DFT results

Compound & Space group & Functional & Reflectance (450 nm) [%] & Reflectance (550 nm) [%] & Reflectance (633 nm) [%] & Reflectance (650 nm) [%] \\
\hline
Al$_3$PdHf$_3$Si$_2$ & P$\bar{6}$2m, #189 & DFT (r2SCAN) & 49 & 54 & 52 & 52 \\
Mg3Au2Ge & P4/mmm & DFT (r2SCAN) & 82 & 90 & 90 & 90 \\
ScEuAs & I4/mmm, #139 & DFT (r2SCAN) & 39 & 31 & 31 & 31 \\
CoTiAs & Pnma, #62 & DFT (r2SCAN) & 50 & 55 & 52 & 53 \\
Ba2IrN & I-42d & r2SCAN+rVV10 & 40 & 35 & 38 & 39 \\
Ga$_4$Au$_2$Y$_3$ & C2/m, #12 & DFT (r2SCAN) & 48 & 53 & 57 & 58 \\
ZnCoSr & Imma, #74 & DFT (r2SCAN) & 55 & 56 & 55 & 55 \\
PrPd2Ge & Pnma & DFT (r2SCAN) & 46 & 55 & 56 & 56 \\
LaAsTe & P4/nmm & r2SCAN+rVV10 & 26 & 20 & 41 & 43 \\
Ir$_2$Y$_3$Si$_4$ & C2/m, #12 & DFT (r2SCAN) & 42 & 44 & 47 & 47 \\
Zn$_4$CrMg & F$\bar{4}$3m, #216 & DFT (r2SCAN) & 66 & 60 & 58 & 57 \\
Nb$_5$Ti$_5$Ge$_6$ & Amm2, #38 & DFT (r2SCAN) & 49 & 52 & 53 & 54 \\
AuAgLa$_2$ & Pmc2$_1$, #26 & DFT (r2SCAN) & 42 & 57 & 62 & 62 \\
Sn$_2$AuFe & P$\bar{3}$m1, #164 & DFT (r2SCAN) & 63 & 63 & 64 & 64 \\
SnNiSe$_4$ & Imma, #74 & DFT (r2SCAN) & 32 & 31 & 38 & 39 \\
Sn$_2$Y$_6$SbSe$_3$ & C2/m, #12 & r2SCAN+rVV10 & 36 & 37 & 37 & 36 \\
PbCuDy & P6$_3$/mmc, #194 & DFT (r2SCAN) & 39 & 47 & 59 & 61 \\
CuNiSb$_4$ & P2$_1$/c, #14 & DFT (r2SCAN) & 68 & 68 & 68 & 68 \\
Sc2Pd9Zn & P4/mmm & DFT (r2SCAN) & 67 & 58 & 49 & 48 \\
MgAg4Al2 & R-3m & DFT (r2SCAN) & 69 & 67 & 68 & 68 \\
GaCu$_2$Ti$_3$ & P4/mmm, #123 & DFT (r2SCAN) & 49 & 49 & 49 & 49 \\
InRh$_6$Mo & P4/mmm, #123 & DFT (r2SCAN) & 70 & 74 & 69 & 68 \\
NiFe$_2$Mo & I$\bar{4}$m2, #119 & DFT (r2SCAN) & 64 & 59 & 58 & 58 \\
Nb$_3$Ta$_5$ & P4/mmm, #123 & DFT (r2SCAN) & 47 & 41 & 49 & 54 \\
Ca2Cu3Ge5 & Ibam & DFT (r2SCAN) & 54 & 53 & 53 & 54 \\
GaIrLa & P$\bar{6}$2m, #189 & DFT (r2SCAN) & 53 & 49 & 54 & 55 \\
YLaAs & I4/mmm, #139 & r2SCAN+rVV10 & 38 & 45 & 51 & 51 \\
Sr2Au3Bi & Fmmm & DFT (r2SCAN) & 43 & 41 & 52 & 53 \\
Mg$_2$SbSe & R$\bar{3}$m, #166 & DFT (r2SCAN) & 23 & 43 & 50 & 50 \\
ZnAu$_8$Ti$_2$ & C2/m, #12 & DFT (r2SCAN) & 54 & 50 & 51 & 52 \\
Ce2RhN3 & Immm & DFT (r2SCAN) & 37 & 36 & 49 & 49 \\
Ga$_2$La$_5$Ge$_5$ & C2/m, #12 & DFT (r2SCAN) & 47 & 51 & 52 & 52 \\